Computed values

Formula	Symmetry	System	Functional	Computed band gap [eV]	expt.
K$_{2}$NbO$_{6}$Ta	R3m, #160	under an applied pressure of 4 GPa	r²SCAN+rVV10	2.4	KTa0.5Nb0.5O3 (alloy) at ambient pressure: band gap = 3.6 eV